A sheet of CrSiTe3 in R-3 (1 layer) was studied in DFT-HSE06, where its max. atomic spin moment ms equals 3.419 Bohr magnetons.
MnSe2(001) in Pa-3, no. 205 (5.8 Å film) was studied in DFT-r2SCAN (remark: not the ground state), where its max. atomic spin moment ms equals 3.375 Bohr magnetons.